Calculated properties

* glassy InGaZnO4, O atom (bonded to 1 Ga and 3 Zn at 1.93 to 2.13 Å), non-defective cell, melt-quench realization 4: r²SCAN (remark: such values missed their lab check; a learned potential made the glass) nuclear quadrupole coupling constant C_Q of ¹⁷O -1.62 MHz, ηQ 0.26